Simulation summary

K2MnSe2 (space group Ibam) / PBEsol (remark: not the ground state) / B$_{0}$ 23 GPa